DFT results

- hexagonal GaN, In$_\text{Ga}$-Si$_\text{Ga}$ associate, charge +1, C1 symmetry, local vibrational mode: the 3rd highest of 7, mainly a stretch of N-Si: r2SCAN (remark: may lie within the host's longitudinal optical band) mode kinetic energy fraction on N at 1.78 Å from the defect's Si 0.60, proportion of the vibrational mode's kinetic energy localised on the silicon of the defect 0.15, mode kinetic energy fraction on N at 1.77 Å from the defect's Si 0.04